crystal & symmetry & case & method & heat of formation [eV/atom] & experiment \\
\hline
Re2YB2 & Fddd & non-spin-polarized & r2SCAN & -0.32 & - \\
ferrous fluoride & P-31m & - & r2SCAN+U & -2.48 & FeF2 (P42/mnm): formation enthalpy = -744 kJ/mol \\
AgAsP2S6 & P21 & - & r2SCAN & -0.23 & - \\
V5GaO10 & P-1 & - & r2SCAN+U & -2.45 & - \\
Mg3NF3 & Pm-3m & - & r2SCAN+rVV10 & -2.85 & - \\
Lu3O4I & R-3m & - & r2SCAN & -3.37 & - \\
Ru3Ba4O10 & Cmce & - & r2SCAN & -2.16 & - \\
Hg5KCl11 & C2/m & - & r2SCAN+D3 & -1.02 & - \\
PbAs2O6 & P-31m & - & HSE06 & -1.28 & - \\
CsSn6 & Fm-3 & - & r2SCAN & 0.04 & - \\
Ni11Zr9 & I4/m & - & r2SCAN & -0.36 & - \\
RuTcMoSc & F-43m & - & r2SCAN & -0.29 & - \\
Na4CuF5 & R-3m & - & PBEsol & -2.37 & - \\
FeMgAs & P-62m & - & r2SCAN & -0.28 & - \\
Fe9Zn3O16 & P-4m2 & - & r2SCAN+U & -1.69 & - \\
NbFe4P2 & P42/mnm & - & r2SCAN & -0.41 & - \\
Ta8Li8OS15 & Cm & - & r2SCAN & -1.49 & - \\
Be2I3Br & C2 & - & r2SCAN+rVV10 & -0.76 & - \\
sodium hexafluoroindate & Fm-3m & - & HSE06 & -2.68 & - \\
Sn2Mn4Y & P42/mnm & - & r2SCAN & -0.28 & - \\
Al2VO6H3 & Pnma & - & r2SCAN+U+rVV10 & -2.37 & - \\
AlFeLiSi & F-43m & - & r2SCAN & -0.14 & - \\
SnSr3Se4 & P4/mmm & - & r2SCAN+rVV10 & -1.89 & - \\
cadmium(II) iodide & R-3m & - & HSE06+D3 & -0.68 & CdI2 (phase not stated): formation enthalpy = -203 kJ/mol (298 K) \\